Calculated properties

crystal & system & theory & remark & barrier for the wall to step through the defect (easier direction) [eV] & barrier for the wall to step through the defect (harder direction) [eV] & highest overall climb for the wall to pass the defect (easier direction) [eV] & highest overall climb for the wall to pass the defect (harder direction) [eV] \\
\hline
Li_Al substitutional defect at the 180° DW on (11-20) in wz-AlN & the armchair inversion boundary, charge -2, one defect per 107 Å² of wall, wall moving held flat & LDA on r2SCAN+rVV10 geometries & not checked against measurements; uncorrected for its images' field, which can attract the wall & 1.601 & 1.601 & 2.086 & 2.086 \\